Calculated properties

Crystal; Space group; experimental value; Theory; Formation enthalpy [eV/atom]
Lu2WO6; P2/c, no. 13; -; r²SCAN; -3.28
WOs; Pmma, no. 51; -; r²SCAN; 0.12
AlNbCl8; C2/m, no. 12; -; r²SCAN+rVV10; -1.67
Mg3Co2O6; C2/m; -; r²SCAN+U; -2.11
B2AsP; Cmmm, no. 65; -; r²SCAN; -0.14
LaCu3; Cmcm, no. 63; -; r²SCAN; -0.11
VO2Cl; P4/n; VO2Cl (phase not stated): formation enthalpy -183 kcal/mol, or -1.98 eV/atom (298 K); r²SCAN+rVV10; -2.12
Co2As2O5; C2, no. 5; -; r²SCAN+U; -1.28
YbOs2P2; P21/m; -; r²SCAN; -0.72
NaMg4Nb4WRu2; P4/mmm, no. 123; -; r²SCAN; -0.12
Ni10Zn8PbBi2; I4/mmm, no. 139; -; r²SCAN; -0.15
ScAlTe3Cl; P-3m1, no. 164; -; r²SCAN+D4; -1.06